* Ru (21-30) grain boundary: LDA (CP2K, on a learned potential's structure) resistance-area product 0.5766 fΩ m²
* Σ17(410) grain boundary in Cu with C in hole 3 and its roomy atom taken out: LDA (SIESTA, unrelaxed, basis: double-ζ polarised) resistance-area product 0.7672 fΩ m²
* Σ9(114) grain boundary in Cu with S in hole 1 and its roomy atom taken out and its tight atom taken out: LDA (SIESTA, on a learned potential's structure, single-ζ) resistance-area product 0.6641 fΩ m²